{"formula": "M-phase (P21/c) ZrO2 (-111) film with 6 layers of metal ions and vacuum on both sides", "case": "bare, doped with 1 Ta for Zr and 1 N for O per 44 Å² cell, dopants in the second cation layer", "xc": "r²SCAN+rVV10", "remark": "not checked against measurements", "d_min(Ta–N) [Å]": 2.04, "change in bond vectors far from the dopant atoms (mean) [Å]": 0.01}